Computed values

crystal	system	functional	remark	infrared intensity (per cell, field normal to the surface) [km/mol]
amorphous SiO2 slab bearing 4.1 OH per square nanometer of surface	band of the umbrella of CH3 bonded to N (2 modes per cell) at the reacting site before the step O-H* + (O)2Hf(NEtMe)2* → (O)3Hf(NEtMe)* + HNEtMe (earlier: Hf(NEtMe)4 binds at O-H and loses NEtMe as HNEtMe, then the grafted group loses NEtMe as HNEtMe to another O-H), lateral cell size 1.5 nm²	r²SCAN+rVV10	not checked against measurements; one small patch, and a learned potential made the glass	1.5
bare silicon (001) surface with a 2×1 reconstruction	band of the Ge-B stretch of BH2 bonded to Ge (one mode per cell) at the reacting site after the step BH3(g) → BH2* + H* (at neighbouring atoms of two dimers in one row (bare Si and bare Ge)), lateral cell size 2.4 nm²	r²SCAN+rVV10	not checked against measurements; the product may have lower forms	2.3